Calculated properties

Q: What does r2SCAN give for a Ga atom (neighbours O at 1.79, 1.83, 1.85 and 1.89 Å; nearest metal Ga at 2.90 Å; 4.58 Å from the defect) at an O vacancy holding one H (charge 0; as H on metal; the missing O was bonded to 1 Ga and 2 Zn; nearest metals Zn at 1.8 Å, Ga at 1.9 Å, Zn at 2.0 Å, Zn at 2.7 Å and Zn at 3.3 Å) in amorphous InGaZnO4 (remark: a learned potential made the glass; it may ionize in a larger cell; this form is never the stable one in HSE06)?
A: The spin-up minus spin-down s-electron count in the atomic PAW sphere is 0.007 electrons, the np↑ − np↓ within the atomic PAW sphere is 0.005 electrons and the d-orbital spin population in the atom's PAW sphere is 0.001 electrons.

Q: What does HSE06 (partly with r2SCAN force constants) + T-matrix and Boltzmann transport give for Pd on Ga's site in wurtzite GaN [P63mc] (neutral, 3 unpaired electrons, 1e20 defects/cm³, averaged over directions) (remark: the same calculation in r2SCAN missed its lab check; leaves out scattering by the defect's spin or reorientation)?
A: The phonon thermal conductivity at 300 K with the defect's mass mismatch but unchanged force constants is 185 W/mK and the lattice thermal conductivity κL at 300 K including only the force-constant perturbation of the defect is 159 W/mK.

Q: What does ωB97M-V//r2SCAN+rVV10 give for the ligand transfer F* + TaCl5 → Cl* + TaFCl4, which hands Cl to a top Li atom (originally bonded to 5 F) on (100) LiF (1.18 nm² cell) (remark: not checked against measurements)?
A: The adsorption energy before reaction (negative if bound) is -1.41 eV, the net reaction energy including product desorption, relative to the separated reactants is -0.07 eV, the E(adsorbed products) − E(separated reactants) is -1.25 eV and the product desorption energy is 1.18 eV.

Task: estimate the TASK on r2SCAN geometries result for wurtzite CdS (P63mc) with Br on 2.78% of the S sites (5.5×10²⁰ cm⁻³) (periodic array of neutral dopants, at the undoped r2SCAN+rVV10 lattice, no spin-orbit coupling) (remark: the same calculation in HSE06 missed its lab check).
Answer: ΔEBM (pristine host, rigid-band model, equal electron density) 0.967 eV, electron optical mass (pristine host, rigid-band model, same carrier concentration) 0.396 mₑ and bare plasma frequency ωp of the pristine host under rigid-band n-type doping to the same carrier density 1.39 eV

Task: estimate the transition-state theory with Eckart tunneling on r2SCAN-D4//ωB97X-D3(BJ) result for the gas-phase abstraction Ru(Me-amd)2(CO)2 + CH3 → Ru(CH3NC(CH3)NCH2)(Me-amd)(CO)2 + CH4 (Me-amd: N,N'-dimethylacetamidinate) (remark: not checked against measurements).
Answer: log10 of the high-pressure-limit rate constant (cm³ molecule⁻¹ s⁻¹) at 100 °C -14.8, log10 of the high-pressure-limit rate constant (cm³ molecule⁻¹ s⁻¹) at 200 °C -14.5, log10 of the high-pressure-limit rate constant (cm³ molecule⁻¹ s⁻¹) at 300 °C -14.3 and log10 of the high-pressure-limit rate constant (cm³ molecule⁻¹ s⁻¹) at 400 °C -14.1

Q: What does r2SCAN give for InAlP2 (P-4m2) with Ge on 3.12% of the Al sites (3.4×10²⁰ cm⁻³) (ordered alloy, periodic array of neutral dopants, at the undoped r2SCAN lattice, no spin-orbit coupling) (remark: not checked against measurements)?
A: The computed majority-channel Ge s gap-level centroid, E − E_VBM is 1.55 eV, the computed bottom of the majority-spin Ge s level in the gap above the valence band edge is 1.32 eV, the computed top of the majority-spin Ge s impurity band in the band gap, measured from the valence band maximum is 1.63 eV, the filling of the majority-spin germanium s level in the gap is 95 % and the Ge site projection of the spin-majority Ge s-derived gap state is 28 %.

Task: estimate the transition-state theory on rev-vdW-DF2//r2SCAN+rVV10 result for the etch step Cl2(g) → Cl (on 1 In and 1 O) + Cl (on 2 In), with the surface's In-O parted (Cl2 breaking its Cl-Cl bond) on clean bixbyite-type In2O3(111) (1.78 nm² cell) (remark: not checked against measurements; a barrierless path may exist; a lower path may exist).
Answer: log10 of the forward rate per vacant site (s⁻¹) from the gas at a reactant partial pressure of 1 Torr and 600 °C 4.5, log10(k/s⁻¹) for barrier crossing from the adsorbed state at 25 °C 10.1, log10(k/s⁻¹) for barrier crossing from the adsorbed state at 250 °C 10.8 and log10(k/s⁻¹) for barrier crossing from the adsorbed state at 600 °C 11.2

Task: estimate the r2SCAN molecular dynamics result for the Hf knock-on in HfO2 (monoclinic baddeleyite structure, axes a < b < c, β = 99°, bonded to 7 O, 192-atom cell at 0 K, kicked along [-1 -0.09 0.02], 47° from pointing at a bonded neighbour, on a line that passes 0.8 Å from the O atom 3.5 Å ahead).
Answer: largest single-atom E_kin excluding the struck atom, following a recoil of 35.7 eV 5.1 eV, largest single-atom E_kin excluding the struck atom, following a recoil of 42.8 eV 6.4 eV, largest single-atom E_kin excluding the struck atom, following a recoil of 46.9 eV 7.0 eV and largest single-atom E_kin excluding the struck atom, following a recoil of 51.4 eV 8.7 eV

Q: What does a mean-field microkinetic model on rev-vdW-DF2 (worse than guessing on published processes) give for thermal ALD of CuAl2 on Al/Cu-terminated θ-CuAl2(101) from [Cu(iPr-amd)]2, then AlH3(N(CH3)3) (doses: 10 Pa for 2 s then 100 Pa for 10 s, with 5 s purges, iPr-amd: N,N'-diisopropylacetamidinate) (remark: this model missed its lab check; growth from the precursor alone may be false; the precursor already loosens a ligand as it lands; the model has no sink for the precursor's carbon, so any that stays limits growth; saturation is unsure, as dense layers rebuild the surface; the cycles deposit an excess of the co-reactant's metal, off the film's composition; the amount may depend on the film's assumed reach; the co-reactant alone keeps depositing its own metal)?
A: The net Al loading per cycle at T = 200 °C is 960000 atoms/nm² and the net Cu loading per cycle at T = 200 °C is 26 atoms/nm².

Q: What does r2SCAN+rVV10 give for a free-standing (110) film of 6 cation layers cut from rutile (P42/mnm) TiO2 (2×1 cell, bare, doped with 1 Ge for Ti per 38 Å² cell, dopants in the middle layers) (remark: not checked against measurements)?
A: The solution energy (taking up rutile GeO2 and giving off rutile TiO2) is 0.317 eV per Ge and the doping-induced change in vacuum-level offset (absolute value) is 0.02 eV.

Task: estimate the r2SCAN+rVV10 result for wurtzite-structure GaN containing 12.5 at.% zinc and 12.5 at.% germanium relative to total cations (stress-free, one quasi-random Ga36Zn6Ge6N48 cell).
Answer: mean Born effective charge of nitrogen at right angles to the c axis -2.62 e and average Born effective charge of N along the c axis -2.75 e

Q: What does r2SCAN give for a complex of a nitrogen self-interstitial and a nitrogen self-interstitial in AlN (charge +2, Cs symmetry, local vibrational mode: the 3rd highest of 4, mainly a stretch of N-N)?
A: The ω_harm is 1161 cm⁻¹, the harmonic vibrational wavenumber after double ¹⁴N → ¹⁵N substitution of the defect's two N atoms is 1140 cm⁻¹ and the harmonic wavenumber ν̃ with one nitrogen-14 atom 1.37 Å from the defect's nitrogen replaced by nitrogen-15 is 1146 cm⁻¹.

Q: What does HSE06 give for C_Si near the 4H-SiC(11-20)/SiO2 interface (2.0 Å into the amorphous SiO2 from interface 2, at a site bonded to 1 C + 3 O, Fermi level at the VBM of 4H-SiC, against graphite and Si) (remark: one site in one model; includes a wider rearrangement of the stack; not converged with the cell's size; its depth differs with its charge; not checked against measurements)?
A: The ΔEf, charge state -1 is 9.75 eV.

Q: What does B3LYP-D4/C-PCM give for Al–N bond cleavage in Al(NH2)2(NH3)-NHAl(NH2)2(NH3) (a cluster model of AlN) by HF together with H3O⁺ in aqueous solution (3 further explicit waters, etchant at 1 mol/L, its parts already together, a path on which the metal first binds the new group) (remark: this method missed its lab check; the metal has fewer neighbors than in many solids, so may react far more easily than its film; the metal may hold too few waters; ωB97M-V's barriers on metals are below measured ones; forms with a further bridge, which can be much lower, were left out)?
A: The ΔG(lower → upper point) at T = 25 °C using the barrier-determining pair from ωB97M-V is 70.2 kJ/mol.

Q: What does HSE06 band edges on the r2SCAN+rVV10 line-up give for a shorted MIM capacitor with a wurtzite Al0.67Sc0.33N(0001) dielectric and W(110) electrodes (10 cation planes thick, ordered alloy with zigzag chains of the rarer cation, bcc W strained to fit the film, abrupt single-domain model) (remark: this method missed its lab check)?
A: The EC − EF at the interface that the polarisation points away from is 1.30 eV, the conduction-band offset from the electrode Fermi level (P toward the interface) is 1.83 eV, the hole barrier Φh at the interface with negative bound polarization charge is 2.94 eV and the hole barrier Φh at the interface with positive bound polarization charge is 2.42 eV.

Task: estimate the RPBE//rev-vdW-DF2 result for the reaction AlH(hfac)* → Al(hfac)* + H* on Cu(111) (hfac: hexafluoroacetylacetonate).
Answer: activation barrier relative to the adsorbed reactant 0.03 eV